{"compound": "the gas-phase ion-pair formation e⁻ + GeCl3(NC4H8) → GeCl3⁻ + NC4H8⁺ (rearranged) + e⁻", "system": "ligand: pyrrolidino", "method": "B2GP-PLYP-D3(BJ)//ωB97X-D3(BJ)", "remark": "not checked against measurements", "E_th (thermochemical, 0 K) [eV]": 4.53}
{"compound": "a-InGaZnO (In:Ga:Zn = 5:1:6)", "system": "O atom (bonded to 1 In and 3 Zn at 1.98 to 2.12 Å), defect-free, quenched sample 4", "method": "DFT-r2SCAN", "remark": "such values missed their lab check; a learned potential made the glass", "C_Q(¹⁷O) [MHz]": 2.90, "EFG asymmetry parameter η": 0.50}
{"compound": "adsorbate-free Cu(111)", "system": "Si atom (in H2ISi; bonded to 2 H and I, and to 3 Cu of the surface) of reacted SiH2I2 (split into H2ISi (on Cu) and I (on Cu)), coverage 1.14 per nm²", "method": "RPBE ΔSCF on r2SCAN+rVV10 geometries", "remark": "not checked against measurements; other products may be lower", "ΔBE(Si 2p3/2) vs. Si bonded to 2 H and 2 I in SiH2I2(g) after adding Φ of the adsorbate-free surface [eV]": -3.30}
{"compound": "diamond cubic Si", "space_group": "Fd-3m", "system": "interstitial Zr atom, charge +1, spin 3/2, about Td symmetry, nucleus: Si with 4 Si at 2.35 to 2.36 Å, 8.06 Å from the atom with the most spin, mean of 24 alike", "method": "DFT-HSE06", "remark": "the isotropic part lacks core polarization", "²⁹Si principal hyperfine coupling constant (smallest in magnitude) [MHz]": -1.99, "²⁹Si A-tensor principal component of second-largest magnitude [MHz]": -2.02, "largest-magnitude principal component of A(²⁹Si) [MHz]": -2.21}
{"compound": "the aqueous cleavage of the B-O bond of [B(OH)3-OSiH3]⁻ (a cluster model of borosilicate glass) by water", "system": "3 further explicit waters, in pure water, dissociative path", "method": "PBE0-D3(BJ)/SMD//B3LYP-D4", "remark": "this method missed its lab check", "G(reactant complex) − G(separated reactants) at 25 °C [kJ mol⁻¹]": 0.9, "Gibbs energy of the first transition state relative to the separated reactants (B-O breaks, 25 °C) [kJ/mol]": 35.2, "ΔG(intermediate) vs. separated reactants (bond broken, site left vacant, 25 °C) [kJ mol⁻¹]": -4.9, "ΔG of TS2 vs. separated reactants (B–O formation, 25 °C) [kJ mol⁻¹]": 33.2, "G(product complex) − G(separated reactants) at 25 °C [kJ mol⁻¹]": 10.2}
{"compound": "(010) 180° domain wall in orthorhombic Pca21 ZrO2", "system": "with the tetragonal pattern kept and the polar layers shifted by half a cell, at -1% biaxial strain across the polar axis", "method": "r2SCAN+rVV10", "Zr mean bond length (domain interior) [Å]": 2.151, "average zirconium bond length at the domain wall [Å]": 2.185, "mean Zr bond length at the transition state for domain-wall motion [Å]": 2.230}
{"compound": "the reaction SiClCH3* → SiCH3* + Cl* on Si-terminated TaSi2(10-12)", "method": "RPBE//rev-vdW-DF2", "remark": "not checked against measurements", "energy of reaction with all species adsorbed separately [eV]": -0.49}
{"compound": "bare TiN(100) surface", "system": "reaction Ru(EtCp)2 → C14H17Ru* + H* (by C-H scission, on the surface's metal atoms; Ru(EtCp)2 = bis(ethylcyclopentadienyl)ruthenium) at a full inhibitor layer of 1,3-dimethylimidazol-2-ylidene (bound by IMe → C5H7N2* + ½ H2; 3.4 per nm²), 1.78 nm² cell, gas at 10 Pa", "method": "transition-state theory on optB88-vdW//r2SCAN+rVV10", "remark": "not checked against measurements; other bonds change too; with estimated vibrations", "decadic logarithm of the reverse reaction rate constant, k in s⁻¹, at 250 °C": 4.4}
{"compound": "anatase TiO2 supercell of 8 formula units with 1 Gd substituting for Ti and 1 F for O", "system": "lowest arrangement found, stress-free", "method": "HSE06 on r2SCAN+rVV10 geometries", "remark": "the same calculation in r2SCAN+rVV10 missed its lab check; these methods wrongly put other TiO2 phases below rutile", "ΔE_tot w.r.t. the rutile-type phase [meV per formula unit]": -117.3}
{"compound": "the gas-phase reaction WMe6 + H2O → WMe5(OH) + CH4", "method": "PBE0-D3(BJ)", "size of the imaginary frequency along the reaction coordinate at the transition state [cm^-1]": 1242, "transition-state O-H bond length (bond being broken) [Å]": 1.238, "transition-state W-C bond length (bond being broken) [Å]": 2.457, "C-H distance of the forming bond at the TS [Å]": 1.375, "W-O distance of the forming bond at the TS [Å]": 2.181}
{"compound": "amorphous Si3N4 film surface with NH2 and NH site densities of 4.3 and 4.3 nm⁻², respectively", "system": "reaction N-H* + HfCp(OMe)3 → N-Hf(OMe)3* + CpH (HfCp(OMe)3 = (cyclopentadienyl)trimethoxohafnium), 1.16 nm² cell, gas at 10 Pa", "method": "transition-state theory on rev-vdW-DF2//r2SCAN+rVV10", "remark": "this method missed its lab check on sticking probabilities; its edge-sharing tetrahedra may be unusually reactive; one patch of a glass that a learned potential made; the slab has a lower form; with estimated vibrations", "common logarithm of the net per-site reaction rate in s⁻¹ at 150 °C, competition from other reactions ignored": -6.9, "common logarithm of the net per-site reaction rate in s⁻¹ at 250 °C, competition from other reactions ignored": -6.6, "common logarithm of the net per-site reaction rate in s⁻¹ at 350 °C, competition from other reactions ignored": -6.4, "common logarithm of the net per-site reaction rate in s⁻¹ at 450 °C, competition from other reactions ignored": -6.3}
{"compound": "the gas-phase reaction ZnCl(NiPr2) → ZnCl(NHiPr) + propene", "method": "CCSD(T)//PBE0-D3(BJ)", "remark": "not checked against measurements", "298 K reaction enthalpy [kJ mol⁻¹]": 81.9}
{"compound": "the gas-phase dissociative ionization e⁻ + BMe(NH2) → B(NH2)⁺ + CH3 + 2 e⁻", "method": "ωB97M-V//ωB97X-D3(BJ)", "remark": "not checked against measurements", "E_th (thermochemical, 0 K) [eV]": 11.88}
{"compound": "Cu2O(100) with 5.6×10¹⁴ cm⁻² bridging OH (copper native oxide model)", "system": "reaction C5H7O2* + H2O → Hacac + OH* at a full inhibitor layer of acetylacetone (enol) (bound by Hacac + OH* → C5H7O2* + H2O; 2.8 per nm²), 1.43 nm² cell", "method": "HSE06-D3(BJ)//r2SCAN+rVV10", "remark": "r2SCAN+rVV10 missed its lab check on layers' densities and losses; a higher saddle may lie on the way; the saddle covers only part of the step; the top comes before the co-reactant splits", "transition-state energy relative to the adsorbed state [eV]": 1.16, "ΔE‡ relative to the separated reactants [eV]": 0.69}
{"compound": "slab of hexagonal wurtzite Al0.67Sc0.33N(0001) in contact on both sides with the Ti-terminated surface of short-circuited TiB2(0001) electrodes", "system": "8 cation planes thick, ordered alloy with zigzag chains of the rarer cation, AlB2-type TiB2 strained to fit the film, abrupt single-domain model", "method": "r2SCAN+rVV10", "remark": "this method missed its lab check; the electrode is strained by up to 6.8%; sensitive to spin; includes any change in the interface's bonding", "change in electron barrier height on polarisation reversal (pointing away from the electrode minus towards it) [eV]": -1.19, "thick-film-scaled ΔΦ_B for electrons (P away from electrode − P toward electrode) [eV]": -1.08, "effective screening length λ_eff [Å]": -0.045}
{"compound": "low-density amorphous structure of InGaZnO4 at 4.75 grams per cubic centimetre", "system": "O atom (neighbours Ga at 1.82 Å (which has 4 O), Zn at 1.92 Å (4 O), In at 2.05 Å (5 O)), defect-free, quenched sample 3, 1 eV broadening, energy scale calibrated to ZnO's measured peak", "method": "r2SCAN with half a core hole", "remark": "not checked against measurements; a learned potential made the glass", "σ_peak (O K-edge absorption, 1st of 3 peaks) [Mb]": 1.15, "O K-edge absorption cross section at the 2nd of 3 peaks [Mb]": 0.51, "O K-edge absorption cross section at the 3rd of 3 peaks [Mb]": 0.55}
{"compound": "bulk SnO2 (P42/mnm) in which P substitutes for 6.25 mol% of the Sn (dopant density 1.7×10²¹ cm⁻³)", "system": "periodic array of neutral dopants, at the undoped r2SCAN lattice, no spin-orbit coupling", "method": "DFT-r2SCAN", "remark": "not checked against measurements", "VBM shift upon doping, with host-core alignment [eV]": 0.142, "retained spectral weight at the valence band maximum (VBM) [%]": 86, "P character of the VBM [%]": 0.0, "ΔE_CBM (doped minus undoped, host cores aligned) [eV]": -0.339, "Bloch spectral weight of the CB edge [%]": 95, "proportion of the CBM wavefunction residing on P [%]": 4.0}
{"compound": "R3m InGaZnO4 with 25% of the Zn atoms replaced by Lu (3.1×10²¹ cm⁻³)", "system": "crystal with Ga and Zn in separate layers, periodic array of neutral dopants, at the undoped r2SCAN lattice, no spin-orbit coupling", "method": "HSE06 on r2SCAN geometries", "remark": "not checked against measurements", "E_F − E_C [eV]": 2.074}
{"compound": "alpha-GaN", "system": "gallium–nitrogen divacancy, net spin 1 μB at charge +3 and 2 μB at charge +2", "method": "DD-r2SCAN", "remark": "the spin is unsure; may be a broken-symmetry spin state; such values missed their lab check", "E_rel (q = +3, from the q = +2 geometry) [eV]": 0.65, "Huang–Rhys factor S for relaxation in charge state +3 from the geometry of charge state +2": 17, "ħΩ (charge +3, +3/+2 configuration coordinate) [meV]": 33, "E_rel (q = +2, from the q = +3 geometry) [eV]": 0.52, "Huang–Rhys factor S for relaxation in charge state +2 from the geometry of charge state +3": 13, "ħΩ (charge +2, +3/+2 configuration coordinate) [meV]": 32}
{"compound": "amorphous Ta2O5 with 4.7 OH per nm²", "system": "reaction C2H3O2* + H2 → AcOH + H* at a full inhibitor layer of acetic acid (bound by AcOH + OH* → C2H3O2* + H2O; 3.9 per nm²), 1.27 nm² cell", "method": "r2SCAN+rVV10", "remark": "this method missed its lab check on layers' densities and losses; one patch of a glass that a learned potential made; the reference surface relaxed to a lower form; the slab has a lower form", "transition-state energy relative to the adsorbed state [eV]": 0.80, "ΔE‡ relative to the separated reactants [eV]": 0.72, "reaction energy from the separated reactants to the adsorbed products [eV]": 0.71, "reaction energy between isolated reactants and isolated products [eV]": 1.92, "desorption energy of the gaseous by-product [eV]": 1.21}
{"compound": "reaction SeO(OH)⁺(g) → Se(OH)(g) + O⁺(g)", "method": "ωB97M-V//ωB97X-D3(BJ)", "remark": "not checked against measurements", "0 K dissociation energy [eV]": 8.78}
{"compound": "the gas-phase dissociative ionization e⁻ + Mo(MeCp)(CO)2(NO) → Mo(MeCp)(CO)2⁺ + NO + 2 e⁻", "method": "ωB97M-V//ωB97X-D3(BJ)", "remark": "not checked against measurements; far from the other functionals; a ground state's spin is unsure", "E_th (thermochemical, 0 K) [eV]": 9.77}
{"compound": "wurtzite InN", "space_group": "P63mc", "system": "H dopant on a N site, charge +2, no free-carrier scattering, 1e20 defects/cm³, averaged over directions", "method": "HSE06 (partly with r2SCAN force constants) + T-matrix and Boltzmann transport", "remark": "the same calculation in r2SCAN missed its lab check on dopants that give free carriers; the defect's scattering is probably a little low; rough, as an atom is too loosely held to be harmonic", "phonon thermal conductivity k_ph at room temperature for a Casimir length of 20 nm [W/(m K)]": 9.44, "phonon thermal conductivity k_ph at room temperature for a Casimir length of 100 nm [W/(m K)]": 18.0, "phonon thermal conductivity k_ph at room temperature for a Casimir length of 1000 nm [W/(m K)]": 27.0}
{"compound": "an isolated pair of neutral Mg and Cr atoms", "system": "lowest electronic state found, head-on collision, by centre-of-mass energy", "method": "scalar-relativistic CCSD(T)", "remark": "not checked against measurements", "distance of closest approach at 1 eV [Å]": 2.101, "distance of closest approach at 3 eV [Å]": 1.840, "distance of closest approach at 10 eV [Å]": 1.484, "distance of closest approach at 30 eV [Å]": 1.182, "distance of closest approach at 100 eV [Å]": 0.897, "distance of closest approach at 300 eV [Å]": 0.634}